{"formula": "AlCuSiO4", "sg": "Imma", "xc": "MACE-MPA-0 (machine-learned potential)", "ΔEf [eV/atom]": -2.15}
{"formula": "SrAuCuSi2 (strontium gold copper silicide)", "sg": "I-4m2", "xc": "hybrid DFT (HSE06)", "ΔEf [eV/atom]": -0.41}
{"formula": "CdZn3Se3Te", "sg": "Cm", "xc": "DFT-PBEsol", "ΔEf [eV/atom]": -0.53}
{"formula": "Zn3Mg3S4Te2", "sg": "P3m1", "xc": "MS0", "ΔEf [eV/atom]": -0.90}
{"formula": "AgBC4N4", "sg": "P-43m", "xc": "DFT (r2SCAN)", "ΔEf [eV/atom]": 0.26}
{"formula": "Lu4Pd3PtBi4", "sg": "P-43m", "xc": "PET-OMat-S (machine-learned potential)", "ΔEf [eV/atom]": -0.89}
{"formula": "Nb3N (niobium nitride)", "sg": "P-6m2", "xc": "hybrid DFT (HSE06)", "ΔEf [eV/atom]": -0.43}
{"formula": "Mg2Sn3 intermetallic", "sg": "R-3m", "xc": "hybrid DFT (HSE06)", "ΔEf [eV/atom]": -0.01}
{"formula": "ScNa2SbTe4", "sg": "P2/m", "xc": "PET-OMat-S (machine-learned potential)", "ΔEf [eV/atom]": -0.83}
{"formula": "ordered Cd0.8Zn0.2S0.2Te0.8", "sg": "R3m", "xc": "PBEsol+D3", "ΔEf [eV/atom]": -0.31}
{"formula": "Y6SbO12", "sg": "R-3", "xc": "DFT-PBEsol", "ΔEf [eV/atom]": -3.19}
{"formula": "HfThCl8 (hafnium thorium chloride)", "sg": "I-4m2", "xc": "r2SCAN+SOC", "ΔEf [eV/atom]": -2.22}
{"formula": "La2YMoO6 (lanthanum yttrium molybdenum oxide)", "sg": "P1", "xc": "hybrid DFT (HSE06)", "remark": "not the ground state", "ΔEf [eV/atom]": -3.10}
{"formula": "V6IrGe", "sg": "Pm-3", "xc": "DFT-PBEsol", "ΔEf [eV/atom]": -0.43}
{"formula": "RbLiPdF6 (rubidium lithium palladium fluoride)", "sg": "P312", "xc": "hybrid DFT (HSE06)", "remark": "doubtful: it includes the strain energy of another functional's geometry", "ΔEf [eV/atom]": -2.19}
{"formula": "Y2ZnIn3 intermetallic", "sg": "Cm", "xc": "SevenNet-0 (machine-learned potential)", "ΔEf [eV/atom]": -0.47}
{"formula": "Sr3SnSe4 (strontium tin selenide)", "sg": "Pm-3m", "xc": "PET-OMAD-S (machine-learned potential)", "ΔEf [eV/atom]": -1.67}
{"formula": "NbAu intermetallic", "sg": "Cmme", "xc": "BLYP", "ΔEf [eV/atom]": -0.10}
{"formula": "ordered ScSb0.25As0.75", "sg": "Pm-3m", "xc": "DFT (LDA)", "ΔEf [eV/atom]": -1.31}
{"formula": "SnZrSe2Te2", "sg": "P3m1", "xc": "hybrid DFT (HSE06)", "remark": "doubtful: it includes the strain energy of another functional's geometry", "ΔEf [eV/atom]": -0.76}
{"formula": "Sn2NbS2Se4", "sg": "P3m1", "xc": "hybrid DFT (HSE06)", "remark": "doubtful: it includes the strain energy of another functional's geometry", "ΔEf [eV/atom]": -0.51}
{"formula": "ZrZn2 intermetallic", "sg": "P-62m", "xc": "DFT (r2SCAN)", "ΔEf [eV/atom]": -0.32, "measured": "ZrZn2 (Fd-3m): formation enthalpy = -148 kJ/mol (298 K)"}
{"formula": "Zn5CdSSe5", "sg": "Cm", "xc": "DFT (LDA)", "ΔEf [eV/atom]": -0.68}
{"formula": "Zr2VCN2", "sg": "Imm2", "xc": "DFT-PBEsol", "ΔEf [eV/atom]": -1.31}
{"formula": "SrAgPt2Sn", "sg": "I-4m2", "xc": "DFT (LDA)", "ΔEf [eV/atom]": -0.53}
{"formula": "ordered In0.6Ga0.4As0.8P0.2", "sg": "Cm", "xc": "hybrid DFT (HSE06)", "ΔEf [eV/atom]": -0.38}
{"formula": "GaAlNSb", "sg": "R3m", "xc": "hybrid DFT (HSE06)", "ΔEf [eV/atom]": -0.24}
{"formula": "Rb2Ag2TiSe4 (rubidium silver titanium selenide)", "sg": "C222", "xc": "rMS-RPBEl", "ΔEf [eV/atom]": -0.92}
{"formula": "Sc2InN", "sg": "R-3m", "xc": "SevenNet-0 (machine-learned potential)", "ΔEf [eV/atom]": -1.25}
{"formula": "Sn3TiSSe7", "sg": "P3m1", "xc": "PET-OMat-S+D3(BJ) (machine-learned potential)", "ΔEf [eV/atom]": -0.55}
{"formula": "TaPt2 intermetallic", "sg": "Cmcm", "xc": "hybrid DFT (HSE06)", "remark": "doubtful: it includes the strain energy of another functional's geometry", "ΔEf [eV/atom]": -0.94}
{"formula": "ordered AlSe0.5S0.5", "sg": "Cm", "xc": "HSE06+D3(BJ)", "remark": "doubtful: it includes the strain energy of another functional's geometry", "ΔEf [eV/atom]": -0.84}